Simulation summary

Crystal  Symmetry  Theory  ρ [g/cc]  Decomposition energy (negative if stable) [meV atom⁻¹]  Cohesive energy [eV per atom]
In2Al3N5  Pna21  r²SCAN  5.18  16  4.95